Within PBE+D3(BJ), Hf2 S6 Zr1 (space group C2/m, monoclinic) (biaxially strained by -1.5% in the (001) plane) is found to have a maximum first-shell bond length around sulfur of 2.546 Å and an out-of-plane strain ε⊥ for the (001) orientation of 0.538 %.
Hf1 S4 Sn1 (space group Cmmm, orthorhombic) (biaxially strained by +1.5% in the (001) plane) was studied in DFT-PBEsol, where its maximum first-shell bond length around sulfur equals 2.681 Å and its out-of-plane strain ε⊥ for the (001) orientation equals -1.124 %.
Within DFT-PBEsol, Hg1 S2 Zn1 (space group P2, monoclinic) (uniaxial [001] strain of -1.2%) is found to have a maximum first-shell bond length around sulfur of 2.611 Å and an average transverse strain of 0.474 %.
Nb2WMoS8 (space group Cm) (-3% uniaxial strain along [001]) was studied in PBE+D3(BJ), where its maximum first-shell bond length around sulfur equals 2.444 Å and its average transverse strain equals 0.498 %.
Within PBE+D3(BJ), ScHS2 (space group Cmc21) (+0.5% biaxial strain in the (010) plane) is found to have a maximum first-shell bond length around sulfur of 2.605 Å and an out-of-plane strain ε⊥ for the (010) orientation of -0.574 %.
Cd2 Mg3 S3 Se3 Zn1 (space group Cm, monoclinic) (uniaxial [010] strain of -1.5%) was studied in DFT-r2SCAN, where its maximum first-shell bond length around sulfur equals 2.574 Å and its average transverse strain equals 0.502 %.
Within DFT-PBE, Cu1 Ga1 S1 Se1 (space group Cc, monoclinic) (biaxially strained by +0.75% in the (001) plane) is found to have a maximum first-shell bond length around sulfur of 2.351 Å and an out-of-plane strain ε⊥ for the (001) orientation of -0.860 %.
Within DFT-PBEsol, S5 Ta1 V1 (space group Pm, monoclinic) (at a pressure of 1.5 GPa) is found to have a maximum first-shell bond length around sulfur of 2.375 Å and a ΔV/V of -2.728 %.
Within PBE+D3(BJ), MoReS3Se (space group Pm) (+2% biaxial strain in the (001) plane) is found to have a maximum first-shell bond length around sulfur of 2.461 Å and an out-of-plane strain ε⊥ for the (001) orientation of -1.142 %.
BeZnSTe (space group Cm) (+1.6% biaxial strain in the (001) plane) was studied in DFT-r2SCAN, where its maximum first-shell bond length around sulfur equals 2.387 Å and its out-of-plane strain ε⊥ for the (001) orientation equals -1.256 %.
Within PBE+D3(BJ), WMo3S8 (space group Imm2) (+0.8% biaxial strain in the (010) plane) is found to have a maximum first-shell bond length around sulfur of 2.412 Å and an out-of-plane strain ε⊥ for the (010) orientation of -0.259 %.
Within DFT-PBE, Zn8S7Se (space group Pm) (+1.5% uniaxial strain along [010]) is found to have a maximum first-shell bond length around sulfur of 2.382 Å and an average transverse strain of -0.415 %.
Co1 O1 S1 Sr1 (space group Pmmm, orthorhombic) (at a pressure of 6 GPa) was studied in DFT-PBE, where its maximum first-shell bond length around sulfur equals 2.195 Å and its ΔV/V equals -7.857 %.
Hg4 Pb1 S5 (space group Imm2, orthorhombic) (biaxially strained by +1% in the (100) plane) was studied in DFT-PBE, where its maximum first-shell bond length around sulfur equals 2.918 Å and its out-of-plane strain ε⊥ for the (100) orientation equals -1.020 %.
Within PBE+D3(BJ), Mo2 S7 Se1 W2 (space group Cm, monoclinic) (uniaxial [001] strain of +0.5%) is found to have a maximum first-shell bond length around sulfur of 2.417 Å and an average transverse strain of -0.084 %.
Within r2SCAN+D3(BJ), TaMo3S5Te3 (space group Pm) (+2.4% uniaxial strain along [100]) is found to have a maximum first-shell bond length around sulfur of 2.479 Å.
La4 O1 S5 (space group Cm, monoclinic) (biaxially strained by -1.2% in the (001) plane) was studied in DFT-PBE, where its maximum first-shell bond length around sulfur equals 3.426 Å and its out-of-plane strain ε⊥ for the (001) orientation equals 1.323 %.
Within DFT-r2SCAN, LiZr2S4 (space group C2/m) (-1.2% biaxial strain in the (100) plane) is found to have a maximum first-shell bond length around sulfur of 2.626 Å and an out-of-plane strain ε⊥ for the (100) orientation of 0.571 %.
Within DFT-PBE, Cd7 S3 Se2 Te2 (space group Imm2, orthorhombic) (biaxially strained by +1% in the (010) plane) is found to have a maximum first-shell bond length around sulfur of 2.635 Å and an out-of-plane strain ε⊥ for the (010) orientation of -0.884 %.
Within DFT-PBEsol, Nb1 S8 Ta2 V1 (space group Pmmm, orthorhombic) (biaxially strained by -1% in the (001) plane) is found to have a maximum first-shell bond length around sulfur of 2.484 Å and an out-of-plane strain ε⊥ for the (001) orientation of 0.271 %.
Within PBE+D3(BJ), Br1 Ga1 S1 (space group Pmmn, orthorhombic) is found to have a maximum first-shell bond length around sulfur of 2.536 Å.
Within DFT-r2SCAN, KAu3S2 (space group C2/m) (+2.25% uniaxial strain along [001]) is found to have a maximum first-shell bond length around sulfur of 2.341 Å.
Within PBE+D3(BJ), Hf1 S3 Se1 Sn1 (space group Cm, monoclinic) (biaxially strained by +1% in the (001) plane) is found to have a maximum first-shell bond length around sulfur of 2.661 Å and an out-of-plane strain ε⊥ for the (001) orientation of -0.555 %.
Mn3 S1 Se2 (space group C2/m, monoclinic) (biaxially strained by +1.5% in the (010) plane) was studied in DFT-PBEsol, where its maximum first-shell bond length around sulfur equals 2.644 Å and its out-of-plane strain ε⊥ for the (010) orientation equals -1.092 %.